| crystal | space group | system | theory | remark | result |
|---|---|---|---|---|---|
| copper aluminum ditelluride (CuAlTe<sub>2</sub>) | - | neutral Cu vacancy in a sheet, 36-atom host supercell | r2SCAN+D3(BJ) | doubtful: the moment doesn't fit the electron count, so bands are partly filled on this k-mesh | total magnetization of the cell 0.597 Bohr magnetons; highest spin moment of any atom 0.052 Bohr magnetons |
| InNa<sub>5</sub>O<sub>4</sub> | Pmmn, #59 | (010) face, 11.4 Å thick film | MACE-MPA-0 (machine-learned potential) | - | γ<sub>surf</sub> 0.65 J m⁻² |
| Au<sub>4</sub>In<sub>3</sub>MgSr<sub>2</sub> | C222, #21 | Au-site Li (site 1 of 3), site fraction 1/12 | SevenNet-l3i5 (machine-learned potential) | - | substitutional energy 0.03 eV |
| Al<sub>8</sub>RhY<sub>2</sub> | P4/mmm, #123 | - | GGA-PBEsol | - | c<sub>33</sub> 192.5 GPa; c<sub>44</sub> 72.51 GPa; ν<sub>H</sub> 0.194 |
| lutetium oxyselenide (Lu<sub>2</sub>O<sub>2</sub>Se) | P6<sub>3</sub>/mmc, #194 | (11-20) face, 3.7 Å thick film | r2SCAN+D3(BJ) | - | computed lowest direct bandgap 3.036 eV |
| ordered InP<sub>0.2</sub>As<sub>0.8</sub> | I4/mmm, #139 | (100) face, 4.0 Å thick film | WC | - | computed band gap 0.00 eV |
| Ag<sub>2</sub>GeTe<sub>3</sub> | Cc, #9 | (010) face, 13.3 Å thick film | r2SCAN meta-GGA | - | conduction band minimum below the vacuum level 4.65 eV |
| CoFe<sub>3</sub>Ni<sub>6</sub> | P2<sub>1</sub>/m, #11 | (010) face, 8.0 Å thick film | HSE06 hybrid DFT | doubtful: it includes the strain energy of another functional's geometry | γ<sub>surf</sub> 1.77 J m⁻² |